Computed values

At the derived from HSE06, and from the study of doping limits (r²SCAN, against HSE06's band edges) level, MgSc2Te4 (Fd-3m) shows an energy difference between the n-type and p-type doping limits of 1.79 eV.